DFT results

We ran HSE06 on r²SCAN geometries on an O atom (neighbours Ga at 1.83 Å (which has 4 O), In at 2.10 Å (4 O), In at 2.19 Å (4 O); 2.53 Å from the defect) at interstitial H (charge -1; as H on metal; nearest metals Ga at 1.7 Å, In at 2.0 Å, In at 2.7 Å, Ga at 3.1 Å and Ga at 3.1 Å) in amorphous InGaZnO4 quenched at 270 K/ps (remark: such values missed their lab check; a learned potential made the glass; usually not the lowest form at this charge) and found that its nuclear quadrupole coupling constant C_Q of ¹⁷O is 5.34 MHz and its ηQ is 0.20.